[DFT (r2SCAN)] K3CoF6 (space group Fm-3m, No. 225), gap: own, wavelength: 589, thickness: 500: calculated height of the onset of absorption above the band gap = 2.84 eV, calculated Kane energy of the transition across the least direct gap = 0.00 eV, spread of the onset of absorption between polarisations = 0.00 eV, absorption coefficient at 589 nm = 0.00 per μm, limiting solar efficiency of a film 500 nm thick = 0.4 %, refractive index at 589 nm = 1.55